{"formula": "Ti₂O(011̄1) on top of Pd(100)", "xc": "r2SCAN+rVV10", "work of separation [J/m²]": 4.45, "shortest distance across [Å]": 2.36, "contact potential [eV]": -1.56}